Computed values

GeSi5 (C2/m), -4.5% uniaxial strain along [010], other dimensions held by r2SCAN0 -> calculated energy band gap 1.18 eV